First-principles data

* Cmc21 Si2N2O(110) on Ia-3 In2O3(100): r2SCAN+rVV10 W_sep 1.96 J m-2, minimum atom–atom distance between film and substrate 1.61 Å, dipole-induced potential shift at the interface 0.77 eV
* cubic YIr2(110) on top of orthorhombic GeSe(001): r2SCAN+rVV10 (remark: this method failed a lab check: work of separation) W_sep 2.58 J m-2